[ωB97M-V//r2SCAN+rVV10] hydroxylated monoclinic HfO2(-111) (2.3 terminal OH and 2.3 bridging OH per nm²) with adsorbed N2O, molecular adsorbate, areal density 0.76 nm⁻² (remark: not checked against measurements): adsorption energy, negative when adsorption is favourable = -0.70 eV
[rev-vdW-DF2//r2SCAN+rVV10] F2 on 4H-SiC(0001) terminated by one OH group per surface Si atom, molecular adsorbate, areal density 1.02 nm⁻² (remark: not checked against measurements; an idealized termination; at best metastable, as a reacted form is lower in r2SCAN+rVV10): adsorption energy, negative when adsorption is favourable = -0.17 eV
[optB88-vdW//rev-vdW-DF2] acetylacetone (Hacac) adsorbed on the Rh(111) surface, Hacac: acetylacetone (enol) (remark: the same calculation in rev-vdW-DF2 missed its lab check): surface binding energy of the adsorbate, Eb (negative if bound) = -1.57 eV, formation energy relative to CH4(g), H2O(g) and H2(g) = 3.66 eV
[rev-vdW-DF2//r2SCAN+rVV10] SiCl4 adsorbed on amorphous SiO2 with 2.1 OSiMe3 and 2.1 OH per nm², molecular adsorbate, areal density 0.69 nm⁻² (remark: not checked against measurements; one small patch, and a learned potential made the glass): adsorption energy, negative when adsorption is favourable = -0.38 eV
[r2SCAN+rVV10] AlMe2Cl adsorbed on Si(100)-(2×1), with one H on each dimer atom, coverage 0.85 per nm², intact (remark: not checked against measurements; counts from the monomer, though the vapour can be largely dimers): adsorption energy, negative when adsorption is favourable = -0.59 eV
[rev-vdW-DF2] atomic Br coadsorbed with 23.2 preadsorbed B atoms per nm² on Mo(110), A = 1.12 nm² (remark: this method missed its lab check on clean surfaces): surface binding energy of the adsorbate, Eb (negative if bound) = -2.79 eV, adsorption energy difference from the bare surface (positive if weaker) = 1.26 eV
[RPA@PBEsol//r2SCAN+rVV10] Cl adatom on Ru(0001) with 1 ML of fcc-site H, 0.99/nm² coverage (remark: not checked against measurements): adsorption energy, negative when adsorption is favourable = -1.92 eV
[HSE06-D3//r2SCAN+rVV10] RuCp2 adsorbed on fluorinated α-Al2O3(0001), with 15.3 bridging F per nm², coverage 0.73 per nm², intact (remark: not checked against measurements): adsorption energy, negative when adsorption is favourable = -0.54 eV